Simulation summary

With DFT (r2SCAN), we obtain for Ti5Sn4 (space group P63/mcm) a formation energy of -0.38 eV per atom.
With DFT (r2SCAN), we obtain for BaB2C2 (space group I4/mcm) a formation energy of -0.30 eV per atom.
With DFT (r2SCAN), we obtain for Co$_2$FeMn$_3$As$_3$ (space group Amm2) a formation energy of -0.26 eV per atom.
With r2SCAN+U, we obtain for Fe$_2$NiNa$_2$O$_5$ (space group C2/m) a formation energy of -1.64 eV per atom.
Calculations on KSbS$_2$ (space group Cc) with HSE06+D3 yield a formation energy of -0.82 eV per atom.
Calculations on beta-Cu$_2$As$_2$O$_7$ with vdW-DF3-opt2 yield a formation energy of -1.02 eV per atom.
Calculations on RhMnZnO$_4$ (space group Imma) with DFT (r2SCAN) yield a formation energy of -1.56 eV per atom.
With r2SCAN+rVV10, we obtain for delafossite CuSmO$_2$ a formation energy of -2.52 eV per atom.
With r2SCAN+U, we obtain for Cs2MoO3(SeO3) (space group Pnma) a formation energy of -1.79 eV per atom.
Calculations on Au$_4$Ho$_3$Sb$_4$ (space group P$\bar{4}$3m) with DFT (r2SCAN) yield a formation energy of -0.80 eV per atom.
With DFT (PBE), we obtain for MnF$_4$ (space group I4$_1$md) a formation energy of -2.25 eV per atom. Measurements on MnF4 (phase not stated) find a formation enthalpy of -1108 kJ/mol (298 K).
Calculations on Mo$_2$LiO$_4$ (space group P4$_1$22) with r2SCAN+U yield a formation energy of -2.02 eV per atom.
With DFT (r2SCAN), we obtain for NiAs-type FeS a formation energy of -0.43 eV per atom. When it is measured, the formation enthalpy is -22.72 kcal/mol (NiAs type, 298 K).
With r2SCAN+rVV10, we obtain for PtLi$_2$Br$_5$ (space group P$\bar{1}$) a formation energy of -1.00 eV per atom.
Calculations on FeF2 (space group Pbca) with DFT (PBE) yield a formation energy of -1.85 eV per atom. In the lab, FeF2 (P42/mnm) shows a formation enthalpy of -711.3 kJ/mol (298 K).
Calculations on HgTl$_2$S$_2$ (space group Cmce) with rev-vdW-DF2 yield a formation energy of -0.23 eV per atom.